Computed values

potassium tantalum aluminum oxide K2TaAlO6 (Fm-3m), -1.5% uniaxial deformation along [001] by HSE06 => density of states within about 0.2 eV of the Fermi level 0.433 states/eV per atom, energy relative to the unstrained cell 2.190 meV/atom, uniaxial stress, positive in tension -4.083 GPa
ordered Sr0.5Ca0.5TiO3 (Pmn21), using the SrCaZr2O6 cell parameters by HSE06 => calculated smallest direct gap 4.129 eV
alpha-PbO2-type SnO2, (100) in-plane biaxial strain of -1.5% by PBEsol => electron effective mass 0.18 electron masses; vs expt.: unstrained SnO2 (P42/mnm): electron mass 0.3 m_e (density-of-states)
Au2SiSe3 (Cmc21) by r²SCAN => density 6.799 g/cm³, mean distance to the nearest neighbour 2.341 Å, lattice constant a 12.73 Å, lattice constant b 8.246 Å, lattice constant c 6.130 Å, mean distance from the Au site to its 4 nearest neighbours 2.759 Å
IrAsTe (Pca21), -2.25% uniaxial deformation along [010] by r²SCAN => median energy of the optical transitions 3.788 eV, energy relative to the unstrained cell 9.776 meV/atom, uniaxial stress, positive in tension -7.053 GPa
nickel sulfide NiS2 (P63mc), -1.2% uniaxial deformation along [11-20] by HISS => density of states within about 0.2 eV of the Fermi level 0.159 states/eV per atom
Au7Ni2 (P-31m), -0.5% uniaxial strain along [1-100] by r²SCAN => volume 16.1 Å³ per atom
As10Te3 (R-3m), at 1.5 GPa by LDA => density of states within about 0.4 eV of the Fermi level 0.184 states/eV per atom
iron boride Fe5B2 (C2/c) by PBEsol => density 7.728 g/cm³, mean distance to the nearest neighbour 2.038 Å, lattice constant a 11.29 Å, lattice constant b 4.402 Å, lattice constant c 5.246 Å, β of the conventional cell 97.26 °
magnesium copper gallium selenide Mg2CuGaSe4 (C2) by ωB97X (remark: doubtful: it includes the strain energy of another functional's geometry) => energy relative to the I-42m order -2.020 meV/atom
Ga3Al5P7As (R3m), -0.75% biaxial strain in the (0001) plane by HSE06 => strain normal to the (0001) plane 0.360 %
Si3As4 (P-43m), -4.5% uniaxial strain along [111], other dimensions held by r²SCAN => mean distance to the nearest neighbour 2.350 Å, shortest distance from As to its first shell of neighbours 2.343 Å, longest distance from As to its first shell of neighbours 2.392 Å
sodium silver gold telluride Na2AgAuTe2 (Amm2) by PET-OMat-S (machine-learned potential) => formation energy -0.53 eV per atom
intermetallic V3Co2 (P4/mmm), using the V3Ru2 cell parameters by PBEsol => magnetic moment 0.66 μB per atom
sodium aluminum arsenide Na2Al2As3 (P21/c), (010) in-plane biaxial strain of -2.4% by HISS => calculated smallest direct gap 2.211 eV
PtN2O2 (R-3m), +2.4% uniaxial strain along [1-100] by r²SCAN+D3(BJ) (remark: doubtful: two programs disagree under rev-vdW-DF2) => lattice constant c 23.32 Å
ordered Ba2Zn0.5Cd0.5 (P4/nmm) by mBEEF => density of states within about 0.4 eV of the Fermi level 0.903 states/eV per atom
intermetallic Co3Fe2Pt (P3m1) by MACE-MPA-0 (machine-learned potential) => shear modulus (Hill average) 67.11 GPa, Young's modulus (Hill average) 179.8 GPa, elastic constant C11 337.4 GPa, elastic constant C12 143.2 GPa, elastic constant C13 106.1 GPa, elastic constant C33 300.6 GPa
potassium vanadium nitride KVN2 (Fd-3m) by PBEsol => lowest optical phonon at the zone centre (negative if imaginary) -152.4 cm⁻¹, birefringence (extraordinary less ordinary index) 0.000
strontium iron tin germanide SrFeSn2Ge (I4mm) by PET-OMat-S (machine-learned potential) => shear modulus (Hill average) 27.20 GPa, Young's modulus (Hill average) 70.52 GPa, elastic constant C11 104.5 GPa, elastic constant C12 26.91 GPa, elastic constant C13 39.81 GPa, elastic constant C33 97.07 GPa
MgPd5Al4 (P4/mmm) by r²SCAN-L => volume 14.7 Å³ per atom
Zn3GeS2Se2 (Cmmm) by PBEsol => formation energy -0.41 eV per atom
ordered CdGeAs1.5P0.5 (C2) by revPBE0 => calculated band gap 1.40 eV
γ-Ti3O5, uniaxial ε_[100] = -3.6%, ε⊥ = 0 by PET-MAD-S 1.6 (machine-learned potential) => energy relative to the unstrained cell 10.08 meV/atom, uniaxial stress, positive in tension -8.568 GPa
chalcopyrite CuAlS2, (001) in-plane biaxial strain of -1% by HSE06 => strain normal to the (001) plane 0.867 %
ordered Ti0.75Zr0.25S2 (R-3m) by rev-vdW-DF2 => volume 20.4 Å³ per atom
SbSeBr (P63mc), using the SbSeCl cell parameters by HSE06+D3 => mean distance to the nearest neighbour 2.824 Å, mean distance from the Br site to its 3 nearest neighbours 2.975 Å
intermetallic WIr2Co (Amm2) by MACE-MPA-0 (machine-learned potential) => shear modulus (Hill average) 189.2 GPa, Young's modulus (Hill average) 483.1 GPa, energy relative to the Cmcm structure 16.11 meV/atom, Poisson's ratio (Hill average) 0.276, longitudinal speed of sound in a polycrystal 5.701 km/s, transverse speed of sound in a polycrystal 3.170 km/s
CdZn5Se4Te2 (P31m), using the MgZn5Se4Te2 cell parameters by HSE06 => mean distance to the nearest neighbour 2.504 Å, mean distance from the Cd site to its 4 nearest neighbours 2.664 Å
magnesium carbide MgC2 (P42/mnm), (001) in-plane biaxial strain of -0.8% by LDA => calculated band gap 2.22 eV
GdAlH6 (R-3m) by TASK (remark: doubtful) => hole mass (harmonic mean over directions) 0.618 m_e
cubic TiS2 (Fd-3m) by HSE06 => calculated band gap 0.25 eV; vs expt.: TiS2 (1T, P-3m1): band gap 0.17 eV